We ran r2SCAN on HSE06 geometries on Si_Hf-V_O in orthorhombic HfO₂ in Pca2₁ (charge -1, spin 1/2, on the O site with 3 Hf at a mean 2.10 Å, about C1 symmetry, nucleus: O with 1 Si at 1.74 Å and 2 Hf at 2.07 to 2.20 Å, 1.74 Å from the atom with the most spin) (remark: the electron may be partly the host's own; in a test radical the isotropic part was over 25% off the all-electron value) and found that its isotropic part of the ¹⁷O hyperfine tensor is -10.9 MHz and its electron–nuclear dipolar coupling constant T for ¹⁷O (A∥ = A_iso + 2T) is -4.09 MHz. When a Mn_Zr center in baddeleyite (ZrO₂) (charge -2, spin 5/2, about C1 symmetry, nucleus: O with 2 Zr at 1.98 to 2.07 Å and 1 Mn at 2.12 Å, 2.12 Å from the atom with the most spin) is calculated with HSE06, the isotropic part of the ¹⁷O hyperfine tensor is -7.39 MHz, the electron–nuclear dipolar coupling constant T for ¹⁷O (A∥ = A_iso + 2T) is -0.97 MHz, the ¹⁷O nuclear quadrupole coupling e²Qq/h is -0.73 MHz, the ηQ is 0.51, the net spin within the atom's Voronoi cell is 0.046 electrons and the Ns↑ − Ns↓ in the atom's PAW sphere is 0.004 electrons. When a Mg_Al center in theta-Al₂O₃ (charge +1, spin 1, on the Al site with 6 O at a mean 1.93 Å, about Cs symmetry, nucleus: O with 3 Al at 1.76 to 1.90 Å, 2.95 Å from the atom with the most spin, mean of 2 alike) is calculated with r2SCAN on HSE06 geometries (remark: in a test radical the isotropic part was over 25% off the all-electron value), the isotropic part of the ¹⁷O hyperfine tensor is -4.80 MHz and the electron–nuclear dipolar coupling constant T for ¹⁷O (A∥ = A_iso + 2T) is -4.89 MHz. We ran PBEsol on HSE06 geometries on N_O-Ti_Hf in ordered Hf₀.₅Zr₀.₅O₂ in Pc (polar orthorhombic phase, Hf and Zr in alternate (001) planes, charge 0, spin 1/2, on the O site with 2 Hf and 1 Zr at a mean 2.11 Å, about C1 symmetry, nucleus: O with 2 Zr at 2.03 to 2.15 Å and 1 Hf at 2.14 Å, 2.88 Å from the atom with the most spin) (remark: this charge is never the stable one) and found that its isotropic part of the ¹⁷O hyperfine tensor is -5.97 MHz, its electron–nuclear dipolar coupling constant T for ¹⁷O (A∥ = A_iso + 2T) is -3.53 MHz, its ¹⁷O nuclear quadrupole coupling e²Qq/h is 1.65 MHz and its net spin within the atom's Voronoi cell is 0.021 electrons. When As_Si-Ga_Si in α-quartz SiO₂ in P3₂21 (charge -1, spin 1/2, about C1 symmetry, nucleus: O with 1 Si at 1.62 Å and 1 As at 1.84 Å, 1.84 Å from the atom with the most spin) is calculated with PBEsol on HSE06 geometries (remark: this charge is never the stable one), the isotropic part of the ¹⁷O hyperfine tensor is -108 MHz, the electron–nuclear dipolar coupling constant T for ¹⁷O (A∥ = A_iso + 2T) is -38.0 MHz, the ¹⁷O nuclear quadrupole coupling e²Qq/h is -5.34 MHz and the net spin within the atom's Voronoi cell is 0.230 electrons.